Simulation summary

crystal, symmetry, functional, result
C16H18Cs2N4O12V2, "P-1, #2", r²SCAN+rVV10, field gradient Vzz (Cs) -9.69 ×10²¹ V/m²; field gradient's asymmetry (Cs) 0.54; quadrupole coupling size (Cs) 0.803 MHz; highest NQR line (Cs) 0.167 MHz; field gradient Vzz (V) -5.90 ×10²¹ V/m²; field gradient's asymmetry (V) 0.56
Na5AtBr4, "C2/m, #12", r²SCAN+rVV10, field gradient Vzz (At) -11.5 ×10²¹ V/m²; field gradient's asymmetry (At) 0.69
radium cadmium niobium oxide Ra3CdNb2O9, "P-3m1, #164", r2SCAN, field gradient Vzz (Cd) -1.88 ×10²¹ V/m²; field gradient's asymmetry (Cd) 0.00; field gradient Vzz (Nb) 1.20 ×10²¹ V/m²; field gradient's asymmetry (Nb) 0.00; quadrupole coupling size (Nb) 9.28 MHz; highest NQR line (Nb) 1.55 MHz
sodium magnesium rhodium oxide Na3Mg2RhO6, "C2/m, #12", r2SCAN, field gradient Vzz (Mg) 0.60 ×10²¹ V/m²; field gradient's asymmetry (Mg) 0.06; quadrupole coupling size (Mg) 2.88 MHz; highest NQR line (Mg) 0.862 MHz; field gradient Vzz (Rh) 12.3 ×10²¹ V/m²; field gradient's asymmetry (Rh) 0.01
AgGaSnS4, I-4, r²SCAN+rVV10, field gradient Vzz (Sn) -1.84 ×10²¹ V/m²; field gradient's asymmetry (Sn) 0.00; field gradient Vzz (S) -11.5 ×10²¹ V/m²; field gradient's asymmetry (S) 0.94; quadrupole coupling size (S) 19.3 MHz; highest NQR line (S) 11.0 MHz
thallium nickel technetium oxide TlNiTc2O8, "C2/m, #12", r²SCAN+U, field gradient Vzz (Tl) -11.1 ×10²¹ V/m²; field gradient's asymmetry (Tl) 0.17; field gradient Vzz (Ni) -1.04 ×10²¹ V/m²; field gradient's asymmetry (Ni) 0.31; quadrupole coupling size (Ni) 4.08 MHz; highest NQR line (Ni) 2.07 MHz
sodium calcium plutonium oxide Na2Ca3PuO6, "C2/m, #12", r²SCAN+U, field gradient Vzz (Na) 0.153 ×10²¹ V/m²; field gradient's asymmetry (Na) 0.28; quadrupole coupling size (Na) 0.384 MHz; highest NQR line (Na) 0.194 MHz
Sr-Rh-Zn-Sn compound SrRhZnSn2, "P4/nmm, #129", r2SCAN, field gradient Vzz (Sr) 3.78 ×10²¹ V/m²; field gradient's asymmetry (Sr) 0.00; quadrupole coupling size (Sr) 27.9 MHz; highest NQR line (Sr) 4.64 MHz; field gradient Vzz (Rh) -2.23 ×10²¹ V/m²; field gradient's asymmetry (Rh) 0.00